DFT results

* Bi<sub>4</sub>SeS<sub>2</sub> (R-3m, No. 166), Vac<sub>Se</sub><sup>0</sup>, 28-site supercell: r²SCAN+D3(BJ) density of states within about 0.4 eV of the Fermi level 0.254 states/eV per atom
* Y<sub>8</sub>MgS<sub>4</sub> (C2/m, No. 12), C<sub>i</sub><sup>0</sup>, 26-site supercell: SG4 density of states within about 0.4 eV of the Fermi level 0.705 states/eV per atom
* LaPbSbO6 (P312), neutral H interstitial, 27-atom cell: r²SCAN+rVV10 net spin moment of the cell 1 μB, largest spin moment on one atom 0.196 μB
* Ti3GaO (Cmcm), (110) surface, 11.8 Å film: MACE-MPA-0 (machine-learned potential) surface energy 1.86 J/m²